Simulation summary

Pb3WO6 in Cmc21 by PBE → formation energy -1.61 eV per atom